Computed values

* RbK3Na2Li2Te4 (Fmm2): TASK (remark: doubtful) direction-averaged hole mass mh (harmonic mean) 1.096 m0
* dialuminum triselenide (Al2Se3) (Cmc21, #36): r²SCAN+D3(BJ) direction-averaged hole mass mh (harmonic mean) 0.749 m0, G_Hill 21.59 GPa, Hill Young's modulus EH 54.60 GPa
* scandium oxide bromide (ScOBr) (Pmmn, #59), ultrathin sheet, 1 layer: DFT (LDA) direction-averaged hole mass mh (harmonic mean) 1.105 m0
* BaSbSe2F (P21/c, #14): r²SCAN+rVV10 (remark: doubtful: differences from other cells or methods may come from unequal k-meshes, smearings or other settings) direction-averaged hole mass mh (harmonic mean) 2.049 m0
* K2TlCl3 (Immm): r²SCAN-L (remark: doubtful) direction-averaged hole mass mh (harmonic mean) 1.147 m0
* RbGaPH (P3m1, #156): DFT (LDA) direction-averaged hole mass mh (harmonic mean) 0.544 m0
* YAgSn2S4 (P2/m, #10): DFT (r2SCAN) (remark: doubtful) direction-averaged hole mass mh (harmonic mean) 0.290 m0
* BaMgAsH (P4/nmm, #129): r²SCAN+D3(BJ) direction-averaged hole mass mh (harmonic mean) 0.602 m0
* Au3TaSe2S2 (Cmm2, #35): EV93 direction-averaged hole mass mh (harmonic mean) 0.520 m0
* CdHg2ZnS4 (P3m1): DFT (r2SCAN) direction-averaged hole mass mh (harmonic mean) 0.230 m0
* KRb3CdP2 (R3m, #160): DFT (PBEsol) direction-averaged hole mass mh (harmonic mean) 2.458 m0, G_Hill 7.47 GPa, Hill Young's modulus EH 19.38 GPa, ω_max(Γ) of the simulation cell 340.9 cm⁻¹, ΔE_mix vs. R-3m Rb4CdP2 and R-3m K4CdP2 5.555 meV per atom, VRH Poisson's ratio 0.297
* ordered Sr0.2Ca0.8O (C2/m, #12): DFT (r2SCAN) direction-averaged hole mass mh (harmonic mean) 0.889 m0
* Mo2SSeTe2 (Cm): SCAN+rVV10 direction-averaged hole mass mh (harmonic mean) 1.416 m0
* WMo2SSe5 (Cm, #8), ultrathin sheet, 2 layers: r²SCAN+D3(BJ) direction-averaged hole mass mh (harmonic mean) 1.267 m0
* ordered WS1.5Se0.5 (Cm, #8), ultrathin sheet, 1 layer: optB88-vdW direction-averaged hole mass mh (harmonic mean) 0.445 m0
* Cd4ZnSeTe4 (Cm, #8): r²SCAN+D4 direction-averaged hole mass mh (harmonic mean) 0.223 m0
* Pb7S2Se2Te3 (P-1, #2): r²SCAN+rVV10 direction-averaged hole mass mh (harmonic mean) 0.123 m0
* CsKNiCl5 (Imm2, #44): optPBE-vdW direction-averaged hole mass mh (harmonic mean) 1.892 m0, max. atomic spin moment ms 0.669 Bohr magnetons
* AgCd2AlS4 (I-42m, #121): DFT (r2SCAN) direction-averaged hole mass mh (harmonic mean) 1.337 m0
* Cs5H4Br (C2/m, #12): BEEF-vdW (remark: doubtful) direction-averaged hole mass mh (harmonic mean) 1.931 m0
* Ga2SeSTe (Cc, #9): WC direction-averaged hole mass mh (harmonic mean) 0.423 m0, ΔE_mix vs. I41md Ga2Se2Te and I41md Ga2S2Te -0.489 meV per atom
* InSe (Cmcm): rev-vdW-DF2 (remark: doubtful: the gap is so narrow that the bands may be inverted) direction-averaged hole mass mh (harmonic mean) 0.075 m0; vs experimental value: InSe (hexagonal): hole mass = 0.5 m_e (in the basal plane)
* Cs2RbAg3As2 (R-3m): DFT (r2SCAN) direction-averaged hole mass mh (harmonic mean) 1.054 m0, G_Hill 6.05 GPa, Hill Young's modulus EH 16.59 GPa, elastic tensor component C11 32.12 GPa, elastic tensor component C12 11.88 GPa, elastic tensor component C13 16.41 GPa
* La2GeI2 (P-3m1), sheet, 1 layer: r²SCAN+rVV10 (remark: doubtful) direction-averaged hole mass mh (harmonic mean) 0.412 m0